First-principles data

Formula & Symmetry & Theory & Electron effective mass [m_e] \\
\hline
rhombohedral Li$_4$AgI$_5$ & R3m, rhombohedral & TASK & 0.49 \\